First-principles data

Q: What does r²SCAN+U give for the (101) surface of Mn2GeO4 (space group Pbam) (ending in O over O)?
A: The isotropic surface stress f (tensile positive) is 1.5 N/m.

Q: What does r²SCAN give for a (010) slab of CrB-type GeY (terminated by Y over Ge)?
A: The isotropic surface stress f (tensile positive) is 1.0 N/m.

Task: estimate the r²SCAN result for a (105) slab of AsS4Sc5 (space group Immm) (terminated by AsS4Sc5 over AsS4Sc5).
Answer: isotropic surface stress f (tensile positive) 1.8 N/m

Task: estimate the r²SCAN result for a (103) slab of V3Zn2 (space group I4/mmm) (terminated by V over Zn, V and Zn).
Answer: isotropic surface stress f (tensile positive) 1.1 N/m

Task: estimate the r²SCAN result for a (102) slab of CoInSc2 (space group P4/mmm) (terminated by Sc over CoIn).
Answer: isotropic surface stress f (tensile positive) 2.2 N/m

Task: estimate the r²SCAN result for a (010) slab of Cu9H2O20P4 (space group P-1) (terminated by O over CuO).
Answer: isotropic surface stress f (tensile positive) 0.7 N/m

Task: estimate the r²SCAN+rVV10 result for a (10-1) slab of C8H11NO7 (space group P-1) (terminated by H2O over H2C2O).
Answer: isotropic surface stress f (tensile positive) 0.1 N/m

Q: What does r²SCAN give for the (0001) surface of KCdZn2(BO3)2F (space group P-31c) (ending in half a plane of KF over Zn)?
A: The isotropic surface stress f (tensile positive) is 0.1 N/m.

Q: What does r²SCAN give for a (110) slab of CCr2 (space group Pnnm) (terminated by Cr over Cr and 2 C)?
A: The isotropic surface stress f (tensile positive) is 1.5 N/m.

Task: estimate the r²SCAN result for the (10-11) surface of Y10RhAl3 (space group P63/mmc) (ending in half a plane of Y over Y and 2 Al).
Answer: isotropic surface stress f (tensile positive) 1.3 N/m

Task: estimate the r²SCAN result for a (101) slab of SnSr2 (space group Pnma) (terminated by Sr over Sn).
Answer: isotropic surface stress f (tensile positive) 0.4 N/m

Q: What does r²SCAN+rVV10 give for a (001) slab of Bi-IV (terminated by a half layer of Bi over Bi)?
A: The isotropic surface stress f (tensile positive) is 0.3 N/m.

Task: estimate the r²SCAN result for the (100) surface of SrMg3Si3 (space group Cmcm) (ending in SrMg3Si3 over SrMg3Si3).
Answer: isotropic surface stress f (tensile positive) 0.5 N/m

Q: What does r²SCAN give for the (10-10) surface of HfPtAl (space group P-62c) (ending in Hf over Hf and 2 Pt)?
A: The isotropic surface stress f (tensile positive) is 1.9 N/m.

Q: What does r²SCAN+rVV10 give for a (130) slab of As2CdSr2 (space group Cmc2_1) (terminated by Sr over Cd)?
A: The isotropic surface stress f (tensile positive) is 0.5 N/m.

Q: What does r²SCAN give for the (001) surface of LaNi2Ge2 (space group I4/mmm) (ending in half a plane of La over Ge)?
A: The isotropic surface stress f (tensile positive) is 1.2 N/m.

Q: What does r²SCAN+rVV10 give for a (010) slab of MgSn5Te6 (space group C2/m) (terminated by Sn2Te2 over MgSnTe2)?
A: The isotropic surface stress f (tensile positive) is 0.5 N/m.

Task: estimate the r²SCAN+rVV10 result for the (201) surface of SbAsTe3 (space group C2/m) (ending in Te over Te and As).
Answer: isotropic surface stress f (tensile positive) 0.3 N/m

Task: estimate the r²SCAN result for a (110) slab of Ga2MgS4 (space group C2/c) (terminated by S (out of GaS) over Ga (out of GaS), S (out of GaS), Ga (out of GaS) and S).
Answer: isotropic surface stress f (tensile positive) 0.4 N/m

Q: What does r²SCAN give for a (001) slab of AgSr (space group Pnma) (terminated by a half layer of AgSr over AgSr, AgSr, AgSr and AgSr)?
A: The isotropic surface stress f (tensile positive) is 0.3 N/m.

Task: estimate the r²SCAN+U result for a (20-1) slab of CrMoO6Sr2 (space group C2/m) (terminated by a half layer of Cr over 2 O).
Answer: isotropic surface stress f (tensile positive) -1.8 N/m

Q: What does r²SCAN give for a (10-11) slab of Ag2Al7Ca2La (space group R-3m) (terminated by a half layer of La over Al)?
A: The isotropic surface stress f (tensile positive) is 1.1 N/m.

Q: What does r²SCAN+rVV10 give for a (001) slab of BiCuO2 (space group P2_1/m) (terminated by O over Bi)?
A: The isotropic surface stress f (tensile positive) is 0.3 N/m.

Q: What does r²SCAN give for a (100) slab of GaOZr3 (space group Cmcm) (terminated by GaOZr3 over GaOZr3)?
A: The isotropic surface stress f (tensile positive) is 1.4 N/m.